Formula & Case & Theory & Remark & Onset of the O K-edge absorption (where the cross-section reaches 0.25 Mb) [eV] & Centroid of the O K-edge absorption (over 528 to 548 eV) [eV] & Peak energy of the O K-edge absorption (1st of 4 peaks) [eV] & Peak energy of the O K-edge absorption (2nd of 4 peaks) [eV] & Peak energy of the O K-edge absorption (3rd of 4 peaks) [eV] & Peak energy of the O K-edge absorption (4th of 4 peaks) [eV] \\
\hline
amorphous InGaZnO4 of low density (4.75 g/cm³) & O atom (neighbours Ga at 1.92 Å (which has 4 O), In at 2.19 Å (5 O), In at 2.23 Å (5 O), Zn at 2.23 Å (4 O); 3.85 Å from the defect) at an O vacancy (charge 0; the missing O was bonded to 2 Ga and 1 Zn; nearest metals Ga at 2.1 Å, Ga at 2.4 Å, Zn at 2.6 Å, In at 3.6 Å and In at 3.6 Å), 1 eV broadening, energy scale calibrated to ZnO's measured peak & r2SCAN with a full core hole & such values missed their lab check; a learned potential made the glass & 531.73 & 538.35 & 534.1 & 537.4 & 539.0 & 545.9 \\